InGaZnO4 in a low-density amorphous state at 5.53 g/cm³, O atom (bonded to 1 In, 1 Ga and 1 Zn at 1.87 to 2.01 Å), quenched structure 4, no defects by HSE06 on r²SCAN geometries (remark: such values missed their lab check; a learned potential made the glass) → quadrupole coupling C_Q of ¹⁷O 6.00 MHz
amorphous multicomponent oxide with In, Ga and Zn cations in a mole ratio of 1:1:2, O atom (bonded to 3 In and 1 Ga; to 2 In and 1 Ga without the defect; 2.59 Å from the defect) at interstitial H (charge -1; as a hydroxyl; nearest metals Ga at 2.3 Å, Zn at 2.4 Å, Zn at 2.5 Å, Ga at 2.6 Å and In at 2.8 Å) by LAK on r²SCAN geometries (remark: such values missed their lab check; a learned potential made the glass; metals trap two of the electrons, and in HSE06 such forms are almost never as stable as charge +1; includes a lasting rearrangement of the glass) → quadrupole coupling C_Q of ¹⁷O 3.11 MHz